DFT results

| crystal | system | functional | remark | result |
|---|---|---|---|---|
| Sc-doped wurtzite GaN with Sc on 8.33% of cation sites | (0001) layer under equibiaxial strain of +1%, one Ga44Sc4N48 special quasi-random cell, domain-wall-free polarity inversion through the h-BN-like layered structure | PBEsol | not checked against measurements | polarisation switching barrier 438.9 meV per formula unit; total energy change on polarization reversal with the dopant configuration frozen 0.0 meV per formula unit |
| the gas-phase reaction HCl + SiH(OSiH3)3 → H2 + SiCl(OSiH3)3 | second reactant: a molecular model of a hydride; surface modeled: silica | transition-state theory with Eckart tunneling on r2SCAN-D4//ωB97X-D3(BJ) | not checked against measurements | decadic logarithm of the reaction rate constant in cm³ per molecule per second at 100 °C in the high-pressure limit -29.9; decadic logarithm of the reaction rate constant in cm³ per molecule per second at 200 °C in the high-pressure limit -26.3; decadic logarithm of the reaction rate constant in cm³ per molecule per second at 300 °C in the high-pressure limit -24.0; decadic logarithm of the reaction rate constant in cm³ per molecule per second at 400 °C in the high-pressure limit -22.3 |
| polar orthorhombic (Pca21) Hf0.5Zr0.5O2 with Tb on 12.5% of the cation sites and compensating vacancies on 3.12% of the O sites | unstressed, disorder represented by a single Hf14Zr14Tb4O62 quasirandom cell | HSE06 | not checked against measurements | unit-cell dimension a 5.273 Å; unit-cell dimension along the b axis 5.091 Å; c lattice parameter 5.140 Å |
| F at the Σ13 (510)[001] symmetric tilt grain boundary in bcc Mo | interstitial, 3.95 solute atoms per nm² | LAK + Landauer transport | the same calculation in r2SCAN missed its lab check on pure metals' clean boundaries; may not be converged | additional specific resistance due to the solute 0.752 fΩ m²; resistance–area product (RA) 1.38 fΩ m²; mean electron reflectance 62.2 %; specific Landauer conductance (per unit area) 0.4516 ×10¹⁵ S/m² |